Calculated properties

1. amorphous InGaZnO4 of low density (5.53 g/cm³), O atom (bonded to 1 In and 2 Ga at 1.80 to 2.08 Å), defect-free, quenched sample 7: HSE06 on r2SCAN geometries (remark: such values missed their lab check; a learned potential made the glass) nuclear quadrupole coupling constant C_Q of ¹⁷O 5.59 MHz